First-principles data

We ran PET-OMat-S (machine-learned potential) on the (101̄0) surface plane of Cu₄SrAs₂ (space group R3̄m, no. 166) (4.9 Å thick film) and found that its surface energy γ is 0.92 J m-2.
When the (100) surface plane of TeO₃ (space group Pnma, no. 62) (7.9 Å thick film) is calculated with RPBE (remark: doubtful: it includes the strain energy of another functional's geometry), the surface energy γ is 0.89 J m-2.
We ran GGA-PBEsol on the (110) surface plane of Co₄Fe (space group I4/mmm, no. 139) (6.9 Å thick film) and found that its surface energy γ is 2.91 J m-2.
We ran PET-OMAD-S (machine-learned potential) on the (111) surface plane of fcc Al (16.3 Å thick film) and found that its surface energy γ is 0.95 J m-2. In the lab, Al (Fm-3m) shows a mean surface energy of 1.14 J/m² (in ultra high vacuum or helium).
We ran PET-OMat-S (machine-learned potential) on the (100) surface of MnFeCo (space group I4mm) (5.6 Å film) and found that its surface energy γ is 2.47 J m-2.
When the (010) surface plane of PtPdZrHfSi₂ (space group Pmc2₁, no. 26) (22.6 Å thick film) is calculated with DFT-LDA (remark: doubtful: it includes the strain energy of another functional's geometry), the surface energy γ is 2.76 J m-2.
We ran DFT-LDA on the (010) surface of AgSe (space group C2/c) (8.2 Å film) and found that its surface energy γ is 0.78 J m-2.
When the (100) surface of IrCoNiSi6 (space group Imm2) (7.6 Å film) is calculated with CHGNet 0.3.0 (machine-learned potential), the surface energy γ is 0.76 J m-2.
When the (100) surface plane of Mo₂Nb (space group Fmmm, no. 69) (7.9 Å thick film) is calculated with GGA-PBEsol, the surface energy γ is 3.44 J m-2.
We ran PET-MAD-S 1.6 (machine-learned potential) on the (111) surface plane of L12 SnPd₃ (4.7 Å thick film) and found that its surface energy γ is 1.26 J m-2.
When the (111) surface plane of cubic Ag₂O (space group Pn3̄m, no. 224) (8.3 Å thick film) is calculated with DFT-LDA (remark: doubtful: it includes the strain energy of another functional's geometry), the surface energy γ is 0.76 J m-2.
We ran PET-OMat-S (machine-learned potential) on the (0001) surface plane of B₆P (space group R3̄m, no. 166) (7.9 Å thick film) and found that its surface energy γ is 3.13 J m-2.
When the (100) surface plane of Ga₃P₂As (space group I4̄m2, no. 119) (5.8 Å thick film) is calculated with MS2 (remark: doubtful: it includes the strain energy of another functional's geometry), the surface energy γ is 0.86 J m-2.
We ran PBE+D3(BJ) on the (11-20) surface of Zn2SeTe (space group P3m1) (4.2 Å film) (remark: doubtful: it includes the strain energy of another functional's geometry) and found that its surface energy γ is 0.36 J m-2.
We ran PET-OMat-S (machine-learned potential) on the (010) surface of Sc2Nb2AuAg (space group Cm) (9.1 Å film) and found that its surface energy γ is 1.46 J m-2.
When the (010) surface plane of InSc₂N₃ (space group Immm, no. 71) (9.1 Å thick film) is calculated with GGA-PBE (remark: doubtful: it includes the strain energy of another functional's geometry), the surface energy γ is 0.97 J m-2.
We ran PET-OMat-S (machine-learned potential) on the (100) surface of YCu2Ge2 (space group I4/mmm) (8.0 Å film) and found that its surface energy γ is 1.31 J m-2.
When the (110) surface plane of Co₃FeB₂ (space group Fmm2, no. 42) (5.5 Å thick film) is calculated with GGA-PBE, the surface energy γ is 2.59 J m-2.
We ran r²SCAN on the (110) surface of chalcopyrite CdSnP2 (space group I-42d) (6.3 Å film) and found that its surface energy γ is 0.73 J m-2.
When the (100) surface of WMoSi4 (space group C2/m) (7.9 Å film) is calculated with GGA-PBE, the surface energy γ is 2.35 J m-2.
We ran PET-MAD-S 1.6 (machine-learned potential) on the (112̄0) surface plane of CdCaF₄ (space group R3̄m, no. 166) (3.8 Å thick film) and found that its surface energy γ is 0.63 J m-2.
We ran DFT-LDA on the (11-20) surface of w-BN (space group P63mc) (5.1 Å film) and found that its surface energy γ is 2.76 J m-2.
We ran r²SCAN on the (001) surface plane of MoSi2-type CuHf₂ (space group I4/mmm, no. 139) (5.6 Å thick film) (remark: doubtful: it includes the strain energy of another functional's geometry) and found that its surface energy γ is 2.69 J m-2.
We ran revPBE on the (101̄0) surface plane of ordered W₀.₅Mo₀.₅C (space group P3̄m1, no. 164) (10.1 Å thick film) (remark: doubtful: it includes the strain energy of another functional's geometry) and found that its surface energy γ is 2.15 J m-2.